formula  case  functional  remark  heaped or upright minus flat-lying energy difference [eV]
3-atom nickel cluster supported on β-Si3N4(10-10) bearing 4.5 NH2 and 4.5 NH per square nanometre  before reaction with the surface  rev-vdW-DF2  the same calculation in r2SCAN+rVV10 missed its lab check; may include a change of the surface itself; an atom lies within the surface; the flat form isn't level  -0.04